Computed values

- NiS2 (P21/c), two-dimensional (2D) nanosheet, 4 layers: HSE06 hybrid DFT ionization potential 5.76 eV
- Al2GeS (I-42d): rSCAN mean electron mass 0.32 electron masses
- Mo4ReS9Te (Cm), sheet, 2 layers: HSE06+D3(BJ) computed band gap 0.00 eV
- Fe2Pt3 (Fdd2), (010) surface, 9.7 Å film: MS-PBEl (remark: doubtful: the cells may differ in a second way, such as a distortion that only some of them made, so their differences needn't come from the stated change) density of states within about 0.2 eV of the Fermi level 0.837 states/eV per atom, spin polarisation near the Fermi level -45.74 %, largest spin moment on one atom 3.264 μB
- In5P4Sb (Cm), (010) surface, 8.5 Å film: r2SCAN+D3(BJ)-ATM electron affinity 3.77 eV
- AlGa2Ni4Y(11-20) slab (R-3m), 8.0 Å film: HSE06 hybrid DFT (remark: doubtful: it includes the strain energy of another functional's geometry) surface energy 1.61 J/m²
- BiCaO2I (Cmcm): r2SCAN meta-GGA energy of formation -2.05 eV per atom
- GaHf2N(11-20) slab (R3m), 6.3 Å film: DFT (PBEsol) density of states within about 0.2 eV of the Fermi level 0.596 states/eV per atom
- AlGa2In4As7 (Cm), neutral V_As (site 1 of 7), 42-atom cell, from the pure elements: PET-OMat-S+D3(BJ) (machine-learned potential) defect formation energy 1.93 eV
- Sn4Ge5Si7 (P3m1), C substituting for Si (site 5 of 7), 1 in 21: WC (remark: doubtful: it includes the strain energy of another functional's geometry) substitution energy 2.71 eV
- monoclinic CaC2-III, N_C (5-fold site), 1 in 16: r2SCAN meta-GGA substitution energy -1.22 eV
- AuAsO4 (I-4), (100) surface, 9.0 Å film: DFT (PBEsol) computed band gap 1.71 eV
- BiRh2Ba3O9 (P-3m1), neutral O_i, 30-atom cell: r2SCAN+rVV10 computed gap between filled and empty levels 0.000 eV
- VScO4(010) slab (P2/c), 10.4 Å film: r2SCAN meta-GGA surface energy 0.30 J/m²
- Sn4As3S (Cmmm), neutral Sn_As (site 1 of 2), 32-atom cell: HSE06 hybrid DFT density of states within about 0.4 eV of the Fermi level 0.363 states/eV per atom
- CuNi2Hf(100) slab (I4/mmm), 7.5 Å film: DFT (PBEsol) surface energy 2.39 J/m²
- Cu2Ag(101) slab (I4/mmm), 10.6 Å film: DFT (PBEsol) density of states within about 0.2 eV of the Fermi level 0.301 states/eV per atom
- SnFrAs(10-10) slab (P63mc), 11.0 Å film: r2SCAN meta-GGA mean distance to the nearest neighbour 3.008 Å, distance between the film's outermost nuclei 10.55 Å, shortest distance between two atoms 2.667 Å
- NpYH4 (P4/mmm): r2SCAN meta-GGA computed band gap 0.00 eV
- HgP2 (P63/mmc): DFT (PBEsol) volume 21.6 Å³ per atom
- Ga8TeSe5S2 (Pm), neutral Te_i, 32-atom cell, from the pure elements: DFT-LDA (remark: doubtful: it includes the strain energy of another functional's geometry) defect formation energy 1.49 eV
- Al5CuCo(11-20) slab (R3m), 5.6 Å film: optPBE-vdW (remark: doubtful: it includes the strain energy of another functional's geometry) surface energy 1.22 J/m²
- Sc5BiTe4 (Immm), (010) surface, 8.8 Å film: DFT-LDA density of states within about 0.2 eV of the Fermi level 0.686 states/eV per atom
- AlB2-type ZrB2(10-11) slab, 10.8 Å film: r2SCAN meta-GGA surface energy 2.95 J/m²
- Zn3Zr2Hf (P4/mmm), neutral V_Zr, 24-atom cell, from the pure elements: DFT (PBEsol) defect formation energy 2.35 eV
- MoW2Nb (F-43m), Ta_W (next to 4 Mo and 4 W), 1 in 16: r2SCAN meta-GGA substitution energy -0.19 eV
- fergusonite NbLuO4(010) slab (C2/c), 16.2 Å film: DFT (PBEsol) electron affinity 3.93 eV
- NaCN4H3O (Pmma), B_C, 1 in 4: SevenNet-l3i5+D3(BJ) (machine-learned potential) substitution energy -0.22 eV
- infinite-layer CuSrO2 (P4/mmm), Te_Cu, 1 in 8: vdW-DF-cx (remark: doubtful: the average over energy may be far from the value at the Fermi level itself, and can even change the other way) density of states within about 0.4 eV of the Fermi level 0.154 states/eV per atom
- GaMnMg14 (P-6m2), neutral V_Mg (next to 10 Mg and 2 Mn), 48-atom cell, from the pure elements: DFT-LDA (remark: doubtful: it includes the strain energy of another functional's geometry) defect formation energy 1.12 eV
- SnCoMnTi (F-43m), Fe_Mn, 1 in 8: r2SCAN meta-GGA (remark: doubtful: the moment doesn't fit the electron count, so bands are partly filled on this k-mesh) net spin moment of the cell 30.8 μB, largest spin moment on one atom 3.615 μB
- Al2AsSb (R-3m), Te_Sb, 1 in 13: MS1 (remark: doubtful: it includes the strain energy of another functional's geometry) substitution energy -0.50 eV